We ran DFT-HSE06 on Ga on Al's site next to Ti on Al's site in wurtzite AlN in P63mc (charge 0, spin 1/2, about C1 symmetry, nucleus: Al with 4 N at 1.88 to 1.90 Å, 3.0 Å from the atom with the most spin) (remark: the sign means little, as η is near 1) and found that its ²⁷Al nuclear quadrupole coupling constant (NQCC) is -2.06 MHz and its nuclear quadrupole coupling asymmetry η is 0.98.